DFT results

Compound & System & Theory & Remark & Solution energy relative to bixbyite Gd$_{2}$O$_{3}$ and monoclinic ZrO$_{2}$ [eV per Gd] \\
\hline
isolated slab with 6 metal-atom layers built from bulk P21/c ZrO$_{2}$ in the (001) orientation & 2 Gd_Zr and 1 V_O in a bare 2×1 cell of 54 Å², dopants in the first subsurface cation layer & one-shot HSE06 on r2SCAN+rVV10 orbitals and geometries & not checked against measurements; includes a lasting rearrangement of the host & -0.153 \\